gas-phase dissociative ionization e⁻ + MnCp(CO)2(CNMe) → Mn(CO)2(CNMe) + Cp⁺ + 2 e⁻, CNMe: methyl isocyanide
functional: B2GP-PLYP-D3(BJ)//ωB97X-D3(BJ)
remark: this method's mean absolute error is over its lab check's limit; the double hybrid and the other functionals disagree; spin-contaminated
minimum energy thermochemically required for the reaction at 0 K: 14.67 eV

gas-phase dissociative electron attachment e⁻ + V(O)Et3 → VEt3⁻ (rearranged) + O
functional: PBE0-D3(BJ)//ωB97X-D3(BJ)
remark: not checked against measurements
minimum energy thermochemically required for the reaction at 0 K: 5.45 eV

dissociative attachment of an electron to the isolated 1:1 pyridine adduct of BF3 to give the BF3⁻ anion and free pyridine, py: pyridine
functional: CCSD(T)//ωB97X-D3(BJ)
remark: not checked against measurements
minimum energy thermochemically required for the reaction at 0 K: 1.65 eV

YCl2⁺ channel of electron-impact ionization of gaseous Y(CHMe2)Cl2, with loss of a neutral isopropyl radical and 2 e⁻ outgoing
functional: ωB97M-V//ωB97X-D3(BJ)
remark: not checked against measurements
minimum energy thermochemically required for the reaction at 0 K: 9.22 eV